DFT results

DFT (LDA) gives NiFe (R-3m) a density of states within about 0.2 eV of the Fermi energy of 1.031 states/eV per atom, a spin polarisation near the Fermi level of -41.35 % and a largest on-site spin moment of 2.373 Bohr magnetons. When Fe0.5Ni0.5 (alloy, Fm-3m) is measured, the ordered moment is 2.6 μB (for Fe, neutron diffraction and magnetometry).
DFT (LDA) gives ordered Mg0.5Cd0.5Te (P4/mmm, tetragonal) (under uniaxial strain of -1.5% in the [001] direction) a density of states within about 0.2 eV of the Fermi energy of 0.267 states/eV per atom, an average v_F of 4.877 10⁵ m/s, a strain energy of 1.630 meV/atom and an applied uniaxial stress (σ > 0 for tension) of -1.436 GPa.
DFT-r2SCAN predicts that Hf3Ta2S6Se4 (P3m1, trigonal) ((0001) biaxial strain, ε = +1.2%) has a density of states within about 0.4 eV of the Fermi energy of 0.284 states/eV per atom.
DFT-PBE gives ordered K2Se0.25S0.75 (Pm-3m, cubic) a formation enthalpy of -1.07 eV/atom.